{"compound": "V2MoO6", "space_group": "P-31m", "method": "GGA-PBEsol", "net moment [μB per atom]": 0.41}
{"compound": "cubic Ni7LaO12", "space_group": "Im-3", "system": "6 GPa", "method": "GGA-PBEsol", "net moment [μB per atom]": 0.19}
{"compound": "tetragonal Co3ZrTi2", "space_group": "P4/mmm", "system": "at the lattice parameters of Hf2ZrCo3", "method": "GGA-PBEsol", "remark": "doubtful", "net moment [μB per atom]": 0.36}
{"compound": "Pb2CrWO6", "space_group": "Fm-3m", "system": "+1.6% uniaxial strain along [110]", "method": "DFT-LDA", "net moment [μB per atom]": 0.20}
{"compound": "tetragonal CrCaO2", "space_group": "P4/mmm", "method": "DFT-LDA", "remark": "not the ground state", "net moment [μB per atom]": 0.44}
{"compound": "tetragonal Sn2AuNi9", "space_group": "P4/mmm", "system": "at the lattice parameters of Ni9InSn2", "method": "GGA-PBEsol", "net moment [μB per atom]": 0.14}
{"compound": "V4Mo3Co", "space_group": "P4/mmm", "method": "DFT-LDA", "net moment [μB per atom]": 0.00}
{"compound": "RhMn", "space_group": "Pm-3m", "method": "GGA-PBEsol", "net moment [μB per atom]": 2.02}